Calculated properties

Within TASK, interstitial hydrogen close to the interface between Al<sub>2</sub>O<sub>3</sub> and In<sub>0.5</sub>Ga<sub>0.5</sub>As(110) (6.0 Å into the amorphous Al2O3 from interface 2, the lower (110) face of In0.5Ga0.5As against Al2O3, bonded to 1 O at charge +1, bonded to 2 Al at charge -1) (remark: one site in one model; includes a wider rearrangement of the stack; its depth differs with its charge; the same calculation in HSE06 missed its lab check) is found to have a (+1/-1) charge transition level above the VBM of In<sub>0.5</sub>Ga<sub>0.5</sub>As of 0.03 eV.